transition-state theory with Eckart tunneling on PBE0-D3(BJ)//ωB97X-D3(BJ) predicts that the gas-phase ligand exchange Pt(acac)2 + AlCl3 → Pt(acac)Cl + Al(acac)Cl2 (acac: acetylacetonate) (remark: not checked against measurements; the pair may be trapped as a complex) has a log10 of the rate constant in cm³ molecule⁻¹ s⁻¹ (100 °C, high-pressure limit) of -18.2, a log10 of the rate constant in cm³ molecule⁻¹ s⁻¹ (200 °C, high-pressure limit) of -17.6, a log10 of the rate constant in cm³ molecule⁻¹ s⁻¹ (300 °C, high-pressure limit) of -17.1 and a log10 of the rate constant in cm³ molecule⁻¹ s⁻¹ (400 °C, high-pressure limit) of -16.8. transition-state theory with Eckart tunneling on ωB97M-V//ωB97X-D3(BJ) gives the gas-phase reaction HF + Si(OSiH3)3 → H + SiF(OSiH3)3 (second reactant: a molecular model of an E′ centre, which is a threefold Si with an unpaired electron; surface modeled: silica) (remark: not checked against measurements) a log10 of the rate constant in cm³ molecule⁻¹ s⁻¹ (100 °C, high-pressure limit) of -21.0, a log10 of the rate constant in cm³ molecule⁻¹ s⁻¹ (200 °C, high-pressure limit) of -19.4, a log10 of the rate constant in cm³ molecule⁻¹ s⁻¹ (300 °C, high-pressure limit) of -18.3 and a log10 of the rate constant in cm³ molecule⁻¹ s⁻¹ (400 °C, high-pressure limit) of -17.5. transition-state theory with Eckart tunneling on r2SCAN-D4//ωB97X-D3(BJ) gives the gas-phase reaction between ZrCl4 and SiH3 yielding ZrCl3 and SiH3Cl by abstraction (remark: not checked against measurements) a log10 of the rate constant in cm³ molecule⁻¹ s⁻¹ (100 °C, high-pressure limit) of -14.8, a log10 of the rate constant in cm³ molecule⁻¹ s⁻¹ (200 °C, high-pressure limit) of -14.2, a log10 of the rate constant in cm³ molecule⁻¹ s⁻¹ (300 °C, high-pressure limit) of -13.9 and a log10 of the rate constant in cm³ molecule⁻¹ s⁻¹ (400 °C, high-pressure limit) of -13.6. transition-state theory with Eckart tunneling on PBE0-D3(BJ)//ωB97X-D3(BJ) predicts that the gas-phase reaction CH3CH2OH + Si(OCH3)(OSiH3)3 → Si(OH)(OSiH3)3 + CH3CH2OCH3 (second reactant: a molecular model of a methoxy group; surface modeled: silica) (remark: not checked against measurements) has a log10 of the rate constant in cm³ molecule⁻¹ s⁻¹ (100 °C, high-pressure limit) of -53.0, a log10 of the rate constant in cm³ molecule⁻¹ s⁻¹ (200 °C, high-pressure limit) of -45.1, a log10 of the rate constant in cm³ molecule⁻¹ s⁻¹ (300 °C, high-pressure limit) of -39.9 and a log10 of the rate constant in cm³ molecule⁻¹ s⁻¹ (400 °C, high-pressure limit) of -36.2. transition-state theory with Eckart tunneling on r2SCAN-D4//ωB97X-D3(BJ) gives the gas-phase reaction SiCl(CH3)3 + Si(NH2)4 → Si(CH3)3(NHSi(NH2)3) + HCl (second reactant: a molecular model of an amino group; surface modeled: silicon nitride) (remark: not checked against measurements) a log10 of the rate constant in cm³ molecule⁻¹ s⁻¹ (100 °C, high-pressure limit) of -26.0, a log10 of the rate constant in cm³ molecule⁻¹ s⁻¹ (200 °C, high-pressure limit) of -23.8, a log10 of the rate constant in cm³ molecule⁻¹ s⁻¹ (300 °C, high-pressure limit) of -22.3 and a log10 of the rate constant in cm³ molecule⁻¹ s⁻¹ (400 °C, high-pressure limit) of -21.3. transition-state theory with Eckart tunneling on PBE0-D3(BJ)//ωB97X-D3(BJ) predicts that the gas-phase ligand exchange Pt(acac)2 + AlH(CH3)2 → PtH(acac) + Al(acac)(CH3)2 (acac: acetylacetonate) (remark: not checked against measurements; overstated, as the saddle lies below the reactants; the pair may be trapped as a complex) has a log10 of the rate constant in cm³ molecule⁻¹ s⁻¹ (100 °C, high-pressure limit) of -12.7, a log10 of the rate constant in cm³ molecule⁻¹ s⁻¹ (200 °C, high-pressure limit) of -13.1, a log10 of the rate constant in cm³ molecule⁻¹ s⁻¹ (300 °C, high-pressure limit) of -13.4 and a log10 of the rate constant in cm³ molecule⁻¹ s⁻¹ (400 °C, high-pressure limit) of -13.6. transition-state theory with Eckart tunneling on CCSD(T)//ωB97X-D3(BJ) gives the oxidative addition Ni(CO)3(g) + CH4(g) → NiH(CH3)(CO)3(g) (remark: the same calculation in ωB97M-V missed its lab check on rates; a large T1 diagnostic; a far lower saddle may exist; may be far slower at low pressure; its basis overbinds saddles with such heavy atoms, so the barrier is probably too low) a log10 of the rate constant in cm³ molecule⁻¹ s⁻¹ (100 °C, high-pressure limit) of -40.9, a log10 of the rate constant in cm³ molecule⁻¹ s⁻¹ (200 °C, high-pressure limit) of -34.9, a log10 of the rate constant in cm³ molecule⁻¹ s⁻¹ (300 °C, high-pressure limit) of -31.0 and a log10 of the rate constant in cm³ molecule⁻¹ s⁻¹ (400 °C, high-pressure limit) of -28.2. transition-state theory with Eckart tunneling on ωB97M-V//ωB97X-D3(BJ) gives the gas-phase reaction Hf(CH3)2Cp2 + SiF(OSiH3)3 → Hf(CH3)Cp2F + Si(CH3)(OSiH3)3 (second reactant: a molecular model of a fluoride; surface modeled: silica) (remark: not checked against measurements) a log10 of the rate constant in cm³ molecule⁻¹ s⁻¹ (100 °C, high-pressure limit) of -28.5, a log10 of the rate constant in cm³ molecule⁻¹ s⁻¹ (200 °C, high-pressure limit) of -26.1, a log10 of the rate constant in cm³ molecule⁻¹ s⁻¹ (300 °C, high-pressure limit) of -24.6 and a log10 of the rate constant in cm³ molecule⁻¹ s⁻¹ (400 °C, high-pressure limit) of -23.4.